Zn$_{2}$SiO$_{4}$ [Pbca], N$_{\mathrm{i}}$ defect
functional: the study of a defect (r2SCAN, against HSE06's band edges)
E$_{f}$(defect) at E$_{F}$ = (E$_{V}$ + E$_{C}$)/2 for the most favorable chemical potentials: 4.93 eV
interstitial formation energy at mid-gap (elemental reference): 3.90 eV

AgC$_{3}$ON$_{3}$ [Pbca]
functional: DFT (r2SCAN)
density: 2.85 g/cm^3
decomposition energy ΔE$_{d}$ (compound minus competing phases): 663 meV/atom
cohesive energy E$_{c}$: 4.96 eV/atom

RhCd2 [P4/mmm]
functional: r2SCAN+rVV10
net magnetization: 0.00 μB/atom

Sr$_{2}$PdAl$_{2}$ [Immm], (110) slab
functional: DFT (r2SCAN)
workfunction: 2.33 eV

NiSi64 [R-3m], interstitial Au
functional: the study of a defect (r2SCAN, against HSE06's band edges)
E$_{f}$(defect) at E$_{F}$ = (E$_{V}$ + E$_{C}$)/2 for the most favorable chemical potentials: 2.25 eV
interstitial formation energy at mid-gap (elemental reference): 2.06 eV

Ta$_{3}$In [P4/mmm], (001) slab
functional: RPBE
ΔE_OH* (RPBE): -1.28 eV
ΔE_OOH* (RPBE): 3.38 eV
difference in adsorption energies ΔΔE_ads(OH − OOH) at the RPBE level: -4.652 eV

double perovskite Ca$_{2}$CrWO$_{6}$, (11$\bar{3}$) slab
functional: DFT (r2SCAN)
workfunction: 3.76 eV

CsSnI$_{3}$ [Pnma]
functional: hybrid DFT (HSE06)
theoretical minimum direct energy gap: 2.82 eV
theoretical E$_{g}$ (with SOC): 2.55 eV

Th3Cu11 [Immm]
functional: r2SCAN+rVV10
net magnetization: 0.00 μB/atom

Ta$_{8}$Nb$_{3}$W$_{2}$ [P$\bar{1}$], (210) slab
functional: DFT (r2SCAN)
surface energy: 2.62 J/m²

Ba2CuIrO6 [I4/m]
functional: DFT (r2SCAN)
bulk modulus K: 123 GPa

ZrPd6Zn [P4/mmm], (100) surface
functional: BEEF-vdW, on RPBE's structures
adsorption energy ΔE$_{ads}$ of CO calculated with the BEEF-vdW functional: -1.45 eV

HfTi2N [C2/m], (001) surface
functional: the study of adsorption in HSE06+D4 (starting from r2SCAN's structures)
hydrogen adsorption energy E$_{ads}$ at the HSE06-D4 level: -1.67 eV
nitrogen adsorption energy E$_{ads}$ at the HSE06-D4 level: -3.51 eV
E$_{ads}$(H) − E$_{ads}$(N) (HSE06+D4): 1.836 eV

Nb5Re [Cmmm]
functional: DFT (r2SCAN)
shear modulus G: 49 GPa
Young's modulus: 136 GPa

Er$_{2}$Mg$_{3}$In$_{3}$ [Pmmm]
functional: r2SCAN+rVV10
density: 6.71 g/cm^3
decomposition energy ΔE$_{d}$ (compound minus competing phases): 22 meV/atom
DOS at the Fermi level: 0.41 per eV per atom

ilmenite AgSbO3 [R-3]
functional: DFT (r2SCAN)
density: 6.66 g/cm^3
decomposition energy ΔE$_{d}$ (compound minus competing phases): 16 meV/atom
cohesive energy E$_{c}$: 3.89 eV/atom